DFT results

LuCrSe3 in Fddd by r²SCAN+rVV10 -> mass density 6.55 g/cc, E<sub>compound</sub> − E<sub>competing</sub> phases 26 meV/atom, atomization energy per atom 4.73 eV per atom
InCr<sub>5</sub>Te<sub>8</sub> (indium chromium telluride) in C2/m, #12 by PBE -> mass density 6.23 g/cc, E<sub>compound</sub> − E<sub>competing</sub> phases 28 meV/atom, atomization energy per atom 3.20 eV per atom, Fermi-level density of states 0.25 per eV per atom
Cs3CoFeO5 in R3m by r²SCAN+rVV10 -> mass density 4.88 g/cc, E<sub>compound</sub> − E<sub>competing</sub> phases 54 meV/atom, atomization energy per atom 4.24 eV per atom
Gd2Ru3Ir in P63/mmc by r²SCAN -> mass density 12.51 g/cc, E<sub>compound</sub> − E<sub>competing</sub> phases -16 meV/atom, atomization energy per atom 6.09 eV per atom, Fermi-level density of states 0.98 per eV per atom
Li<sub>3</sub>BeBrF<sub>4</sub> in R3m, #160 by r²SCAN -> mass density 2.47 g/cc
Cs<sub>2</sub>PdCl<sub>5</sub> (cesium palladium chloride) in P4/mmm, #123 by r²SCAN -> mass density 3.41 g/cc, E<sub>compound</sub> − E<sub>competing</sub> phases -11 meV/atom, atomization energy per atom 3.05 eV per atom, Fermi-level density of states 0.07 per eV per atom
Sr9Ni in R3m by r²SCAN -> mass density 2.77 g/cc, atomization energy per atom 2.06 eV per atom
Ra2MnSiO6 in Pmc21 by r²SCAN+U -> mass density 6.51 g/cc, E<sub>compound</sub> − E<sub>competing</sub> phases 54 meV/atom
NbMoSe<sub>4</sub> (niobium molybdenum selenide) in Pm, #6 by r²SCAN+rVV10 -> mass density 6.56 g/cc, E<sub>compound</sub> − E<sub>competing</sub> phases 13 meV/atom, atomization energy per atom 4.80 eV per atom
CaO<sub>6</sub> (calcium oxide) in Fddd, #70 by r²SCAN -> mass density 2.72 g/cc, E<sub>compound</sub> − E<sub>competing</sub> phases 192 meV/atom, atomization energy per atom 3.48 eV per atom
VFeC (vanadium iron carbide) in P4/nmm, #129 by r²SCAN -> mass density 6.46 g/cc, E<sub>compound</sub> − E<sub>competing</sub> phases 75 meV/atom, atomization energy per atom 5.98 eV per atom, Fermi-level density of states 0.43 per eV per atom
In<sub>4</sub>SbAs<sub>3</sub> in P-43m, #215 by r²SCAN -> mass density 5.55 g/cc, E<sub>compound</sub> − E<sub>competing</sub> phases 20 meV/atom, atomization energy per atom 2.93 eV per atom
SrCaNCl in Imma, #74 by r²SCAN+rVV10 -> mass density 3.56 g/cc, E<sub>compound</sub> − E<sub>competing</sub> phases 76 meV/atom, atomization energy per atom 4.31 eV per atom
Cs-Mg-Bi compound CsMgBi in P4/nmm, #129 by r²SCAN -> mass density 5.24 g/cc, E<sub>compound</sub> − E<sub>competing</sub> phases -125 meV/atom, atomization energy per atom 2.19 eV per atom
U5Ge4 in P63/mcm by r²SCAN -> mass density 11.81 g/cc, E<sub>compound</sub> − E<sub>competing</sub> phases -33 meV/atom, atomization energy per atom 5.14 eV per atom, Fermi-level density of states 0.85 per eV per atom
AuCl in P42/ncm by r²SCAN+D4 -> mass density 7.75 g/cc [measured: AuCl (I41/amd): density 7.6 g/cm³]
IrOsSbTe<sub>3</sub> in P2<sub>1</sub>, #4 by r²SCAN -> mass density 11.00 g/cc, E<sub>compound</sub> − E<sub>competing</sub> phases 24 meV/atom, atomization energy per atom 4.39 eV per atom
YFeSi (yttrium iron silicide) in P4/nmm, #129 by PBE -> mass density 5.40 g/cc, E<sub>compound</sub> − E<sub>competing</sub> phases -35 meV/atom, atomization energy per atom 5.20 eV per atom, Fermi-level density of states 0.92 per eV per atom
Ba<sub>2</sub>NiC<sub>2</sub> (barium nickel carbide) in P-3m1, #164 by r²SCAN -> mass density 5.20 g/cc, atomization energy per atom 4.93 eV per atom, Fermi-level density of states 0.46 per eV per atom
wolframite-type MnMoO4 in P2/c by PBE -> mass density 5.25 g/cc, E<sub>compound</sub> − E<sub>competing</sub> phases 6 meV/atom, atomization energy per atom 5.62 eV per atom [measured: MnMoO4 (monoclinic, C2/m): density 4.05 g/cm³ (298 K)]
Eu<sub>2</sub>O<sub>2</sub>S in P-3m1, #164 by r²SCAN+rVV10 -> mass density 7.04 g/cc, E<sub>compound</sub> − E<sub>competing</sub> phases -62 meV/atom, atomization energy per atom 5.63 eV per atom, Fermi-level density of states 0.52 per eV per atom [measured: density 7.04 g/cm³ (hexagonal)]
Sc2IrO6 in P312 by r²SCAN -> mass density 6.03 g/cc, atomization energy per atom 5.97 eV per atom
Ga4B9N9Se4 in P3m1 by r²SCAN+rVV10 -> mass density 3.73 g/cc, E<sub>compound</sub> − E<sub>competing</sub> phases 6 meV/atom, atomization energy per atom 5.90 eV per atom
LiTi3C2 in P63/mmc, no spin by r²SCAN -> mass density 3.50 g/cc, atomization energy per atom 5.77 eV per atom, Fermi-level density of states 0.62 per eV per atom
SmAg4In3 in Im-3m by r²SCAN -> mass density 8.84 g/cc, E<sub>compound</sub> − E<sub>competing</sub> phases 186 meV/atom, Fermi-level density of states 0.36 per eV per atom
RbNi3O6 in Cmcm by r²SCAN+rVV10 -> mass density 4.37 g/cc, E<sub>compound</sub> − E<sub>competing</sub> phases -20 meV/atom, atomization energy per atom 4.49 eV per atom
zinc-blende ZnS in F-43m, #216 by r²SCAN -> mass density 4.13 g/cc, E<sub>compound</sub> − E<sub>competing</sub> phases -599 meV/atom, atomization energy per atom 3.19 eV per atom [measured: density 4.1 g/cm³ (β (cubic), theoretical density), cohesive energy 609 kJ/mol, or 3.16 eV per atom (zinc blende)]
CsRbTc2I6 in Fm-3m by r²SCAN+rVV10 -> mass density 4.91 g/cc, E<sub>compound</sub> − E<sub>competing</sub> phases 253 meV/atom, atomization energy per atom 2.98 eV per atom
MnGaB (manganese gallium boride) in Cmmm, #65 by r²SCAN -> mass density 6.46 g/cc, Fermi-level density of states 0.26 per eV per atom
Cu<sub>2</sub>ZnTe<sub>3</sub> (copper zinc telluride) in Imm2, #44 by r²SCAN+rVV10 -> mass density 6.22 g/cc, atomization energy per atom 3.08 eV per atom, Fermi-level density of states 0.618 per eV per atom
LiCaYF<sub>6</sub> (lithium calcium yttrium fluoride) in P-3, #147 by r²SCAN -> mass density 4.05 g/cc, E<sub>compound</sub> − E<sub>competing</sub> phases 24 meV/atom
Mg<sub>2</sub>HfO<sub>4</sub> (magnesium hafnium oxide) in Fd-3m, #227 by r²SCAN -> mass density 6.07 g/cc, E<sub>compound</sub> − E<sub>competing</sub> phases 78 meV/atom, atomization energy per atom 6.27 eV per atom